* single Rh interstitial in amorphous SiOₓ, x = 1.5, defect charge +3, energetically preferred site of each cell, arithmetic mean over cells: DFT-r2SCAN (remark: this method missed its lab check; the glass is a bond-switching model) distance from Rh to its nearest atom 2.24 Å
* Rh atom inserted into amorphous SiBCN containing 8% H, defect charge 0, energetically preferred site of each cell, arithmetic mean over cells: DFT-r2SCAN (remark: this method missed its lab check; the glass is a bond-switching model; the guest binds to a flaw of the glass in some cells; charge or spin leaves the guest in some cells) distance from Rh to its nearest atom 2.02 Å